Calculated properties

Calculations on NbNiCo4 [F-43m, #216] (in the unit cell of NbIrCo4) with DFT (r2SCAN) yield an avg. NN distance rNN of 2.495 Å and an average Ni-site bond length (16 nearest neighbors) of 2.798 Å.
Calculations on SrZrP2O8 [C2/m, #12] (in the unit cell of SrZrAs2O8) with DFT (r2SCAN) yield an avg. NN distance rNN of 1.672 Å and an average P-site bond length (4 nearest neighbors) of 1.548 Å.
With DFT (r2SCAN), we obtain for Au2Pd2SnSb [R3m, #160] (in the unit cell of Au2In2SnSb) an avg. NN distance rNN of 2.695 Å and an average Pd-site bond length (10 nearest neighbors) of 3.169 Å.
With DFT (r2SCAN), we obtain for NbPt2 [Immm, #71] (uniaxial ε_[010] = +3%, ε⊥ = 0) an avg. NN distance rNN of 2.807 Å, a shortest Nb–neighbor distance in the first coordination shell of 2.807 Å and a first-shell Nb bond distance (max.) of 2.854 Å.
Calculations on Ba2MnH7 [Cm] (on the lattice of Ba2ReH7) with DFT (PBEsol) yield an avg. NN distance rNN of 1.806 Å and an average Mn-site bond length (7 nearest neighbors) of 1.632 Å.
Calculations on Na2AuCoO4 [Cm, #8] ((100) plane strained biaxially by +1.5%, remaining dimensions unchanged) with hybrid DFT (HSE06) yield an avg. NN distance rNN of 1.987 Å, a shortest Na–neighbor distance in the first coordination shell of 2.347 Å and a first-shell Na bond distance (max.) of 2.655 Å.
Calculations on Hf2ZrTiO8 [Cmm2] (+2.4% biaxial strain in the (001) plane, other dimensions held) with DFT (r2SCAN) yield an avg. NN distance rNN of 2.047 Å, a shortest Hf–neighbor distance in the first coordination shell of 2.089 Å and a first-shell Hf bond distance (max.) of 2.150 Å.
Calculations on SrAsH [P2_1/m, #11] ((010) plane strained biaxially by +1.6%, remaining dimensions unchanged) with hybrid DFT (HSE06) yield an avg. NN distance rNN of 1.951 Å, a shortest Sr–neighbor distance in the first coordination shell of 2.763 Å and a first-shell Sr bond distance (max.) of 2.783 Å.
With DFT (r2SCAN), we obtain for Pt5Cu [P4/mmm] (on the lattice of Au5Cu) an avg. NN distance rNN of 2.803 Å and an average Pt-site bond length (12 nearest neighbors) of 2.872 Å.
Calculations on NiGe (nickel germanide) [Pmmn, #59] (in the unit cell of NiSi) with DFT (PBEsol) yield an avg. NN distance rNN of 2.285 Å and an average Ge-site bond length (6 nearest neighbors) of 2.357 Å.
Calculations on TiZrSeTe3 [P3m1] (on the lattice of TiMoSeTe3) with r²SCAN+rVV10 yield an avg. NN distance rNN of 2.730 Å and an average Zr-site bond length (6 nearest neighbors) of 2.761 Å.
With DFT (r2SCAN), we obtain for TiIn6 [Fm-3m] (on the lattice of ZrIn6) an avg. NN distance rNN of 3.149 Å and an average Ti-site bond length (12 nearest neighbors) of 3.149 Å.
With DFT (r2SCAN), we obtain for RbH2I [Pmmn, #59] (in the unit cell of CsH2I) an avg. NN distance rNN of 1.987 Å and an average Rb-site bond length (14 nearest neighbors) of 3.740 Å.
With DFT (r2SCAN), we obtain for TaAu [P4/nmm, #129] (in the unit cell of TaPt) an avg. NN distance rNN of 2.776 Å and an average Au-site bond length (14 nearest neighbors) of 2.975 Å.
With DFT (r2SCAN), we obtain for wolframite-type scandium tantalate (uniaxial ε_[010] = -3%, ε⊥ = 0) an avg. NN distance rNN of 1.941 Å, a shortest Sc–neighbor distance in the first coordination shell of 2.055 Å and a first-shell Sc bond distance (max.) of 2.142 Å.
With DFT (r2SCAN), we obtain for CsKSn2O3 [C2, #5] (in the unit cell of CsKPb2O3) an avg. NN distance rNN of 2.335 Å and an average Sn-site bond length (3 nearest neighbors) of 2.059 Å.